Simulation summary

- KNaInHg (P4/nmm), in the SrNaInHg lattice: PW91 N(E) within ~0.2 eV of E_F 0.647 states/eV per atom
- Fe2CoPt2Ru3 (Pmm2): PBEsol N(E) within ~0.2 eV of E_F 1.146 states/eV per atom, spin polarisation in the vicinity of the Fermi level 4.82 %, largest atomic spin magnetic moment 2.742 Bohr magnetons
- ZrTaWN3 (P3m1): PBEsol N(E) within ~0.2 eV of E_F 0.434 states/eV per atom
- FeCoB2 (P2_1/m), uniaxial strain ε = +3% along [001]: PBEsol N(E) within ~0.2 eV of E_F 0.654 states/eV per atom, spin polarisation in the vicinity of the Fermi level -64.79 %, largest atomic spin magnetic moment 1.074 Bohr magnetons, strain energy 4.713 meV atom⁻¹, uniaxial tensile stress (negative in compression) 7.100 GPa
- TaNbCo6 (P4/mmm), +1.8% shear strain between [110] and [001]: PBE N(E) within ~0.2 eV of E_F 1.017 states/eV per atom, strain energy 2.013 meV atom⁻¹, τ_shear 2.984 GPa
- MnCoPd3Cu3 (Pmm2): PBE (remark: doubtful) N(E) within ~0.2 eV of E_F 0.910 states/eV per atom
- Ag3Sb (Pmm2): PBEsol N(E) within ~0.2 eV of E_F 0.293 states/eV per atom, avg. Fermi velocity v_F 8.845 10⁵ m/s
- Hf2Nb2TiC5 (I4mm), pressurized to 2 GPa: SCAN N(E) within ~0.2 eV of E_F 0.255 states/eV per atom
- SrHfZn2 (P4/mmm): r2SCAN N(E) within ~0.2 eV of E_F 0.473 states/eV per atom
- WMoRuB2 (Cmmm): PBE N(E) within ~0.2 eV of E_F 0.727 states/eV per atom
- TaZrCN (Pmm2), at 4 GPa: PBE N(E) within ~0.2 eV of E_F 0.768 states/eV per atom, avg. Fermi velocity v_F 3.055 10⁵ m/s
- bcc gold: PBE (remark: doubtful) N(E) within ~0.2 eV of E_F 0.280 states/eV per atom
- rhombohedral LaNiO3: PBEsol+U N(E) within ~0.2 eV of E_F 0.281 states/eV per atom
- Zr5CN4 (C2/m), +2% biaxial strain parallel to (100): PBEsol N(E) within ~0.2 eV of E_F 0.298 states/eV per atom, strain energy 14.67 meV atom⁻¹, mean biaxial stress (tension positive) 9.751 GPa
- Ni2CuZn3 (P4/mmm), -2% biaxial strain parallel to (110): PBEsol N(E) within ~0.2 eV of E_F 0.358 states/eV per atom, strain energy 8.092 meV atom⁻¹, mean biaxial stress (tension positive) -5.558 GPa
- InPbSi (P6_3/mmc), in the LiPbSi lattice: r2SCAN N(E) within ~0.2 eV of E_F 0.419 states/eV per atom
- cesium (Cs) (Im-3m): MS2 N(E) within ~0.2 eV of E_F 1.238 states/eV per atom, avg. Fermi velocity v_F 5.745 10⁵ m/s
- RuNiSi4 (P4/mmm), +3% biaxial strain parallel to (110): TPSS N(E) within ~0.2 eV of E_F 0.359 states/eV per atom
- Zr2TiNiSi4 (Pm): r2SCAN N(E) within ~0.2 eV of E_F 0.425 states/eV per atom
- NaZn4Sb2 (R-3m): PBE (remark: doubtful) N(E) within ~0.2 eV of E_F 0.309 states/eV per atom
- PtFe (Pm-3m): PBE (remark: not the ground state) N(E) within ~0.2 eV of E_F 1.358 states/eV per atom, avg. Fermi velocity v_F 3.160 10⁵ m/s, spin polarisation in the vicinity of the Fermi level -79.73 %, largest atomic spin magnetic moment 3.031 Bohr magnetons; vs observed: PtFe (chemically ordered): ordered moment 2.8 μB (for Fe, neutron diffraction)
- CoNiSi2 (Pmc2_1): PBE N(E) within ~0.2 eV of E_F 0.329 states/eV per atom
- MnFe3 (Pm-3m): PBE (remark: doubtful) N(E) within ~0.2 eV of E_F 1.665 states/eV per atom, avg. Fermi velocity v_F 2.678 10⁵ m/s, modulus of rigidity (Hill average) 163.1 GPa, polycrystalline Young's modulus (Hill) 410.5 GPa, C11 415.5 GPa, C12 217.5 GPa
- TaTiS2Se2 (C2/m), +0.75% biaxial strain in the (100) plane: LDA N(E) within ~0.2 eV of E_F 0.435 states/eV per atom
- TiSi2TaC4 (P3m1), +0.8% biaxial strain parallel to (11-20): BLYP N(E) within ~0.2 eV of E_F 0.304 states/eV per atom
- SiPb (P63/mmc): PBE N(E) within ~0.2 eV of E_F 0.587 states/eV per atom, E − E(I-4m2) 13.08 meV atom⁻¹
- tungsten diphosphide (WP2) (C2/m), uniaxial strain ε = -1.2% along [001]: PBE N(E) within ~0.2 eV of E_F 0.315 states/eV per atom, strain energy 2.045 meV atom⁻¹, uniaxial tensile stress (negative in compression) -3.413 GPa
- ordered BaZr0.5Ti0.5Se3 (P-3m1), pressurized to 3 GPa: PBE N(E) within ~0.2 eV of E_F 0.316 states/eV per atom
- GdYPt2Pb2 (R3m): WC N(E) within ~0.2 eV of E_F 1.096 states/eV per atom, spin polarisation in the vicinity of the Fermi level -10.39 %, largest atomic spin magnetic moment 7.017 Bohr magnetons
- tetragonal tungsten disilicide: optB88-vdW N(E) within ~0.2 eV of E_F 0.091 states/eV per atom
- MgCNi3 (Pm-3m), pressurized to 12 GPa: r2SCAN N(E) within ~0.2 eV of E_F 0.817 states/eV per atom
- Ni3Fe (R-3m): PBEsol N(E) within ~0.2 eV of E_F 1.205 states/eV per atom, avg. Fermi velocity v_F 2.710 10⁵ m/s, spin polarisation in the vicinity of the Fermi level -65.42 %, largest atomic spin magnetic moment 2.444 Bohr magnetons; vs observed: Ni3Fe (Pm-3m): ordered moment 3 μB (for Fe, ordered alloy, approximate value, neutron scattering)